crystal & space group & method & unit cell dimension a [Å] & cell length b [Å] & lattice parameter c [Å] \\
\hline
Rb2CoNi3F10 & P-1, #2 & PBE+U & 6.242 & 7.069 & 7.292 \\